r²SCAN run on La8 Si1 Zn2 (C2/m, No. 12) finished: L* (CIELAB colour) = 85, colour parameter a* = -1, color parameter b* = 2, CIE 1976 a,b chroma = 2
r²SCAN run on Cu1 Ga2 La1 Rh1 (I-4m2, No. 119) finished: L* (CIELAB colour) = 76, colour parameter a* = 4, color parameter b* = 7, CIE 1976 a,b chroma = 8
r²SCAN run on Mo10 Ta1 (C2/m, No. 12) finished: L* (CIELAB colour) = 81, colour parameter a* = 1, color parameter b* = 0.00, CIE 1976 a,b chroma = 1
r²SCAN run on Cu1 Fe2 Pt1 (P4/mmm, No. 123) finished: L* (CIELAB colour) = 83, colour parameter a* = -2, color parameter b* = 7, CIE 1976 a,b chroma = 7
r²SCAN run on CrZn8 (I4/mmm) finished: L* (CIELAB colour) = 88, colour parameter a* = -1, color parameter b* = 4, CIE 1976 a,b chroma = 4
r²SCAN run on Ge4 Hf1 Y1 (Amm2, No. 38) finished: L* (CIELAB colour) = 78, colour parameter a* = 2, color parameter b* = 2, CIE 1976 a,b chroma = 3
r²SCAN run on Pd2 Sn1 Sr2 (Fdd2, No. 43) finished: L* (CIELAB colour) = 78, colour parameter a* = 3, color parameter b* = 7, CIE 1976 a,b chroma = 8
r²SCAN run on Mg3RuRh2In3 (P-62m) finished: L* (CIELAB colour) = 78, colour parameter a* = 2, color parameter b* = 1, CIE 1976 a,b chroma = 2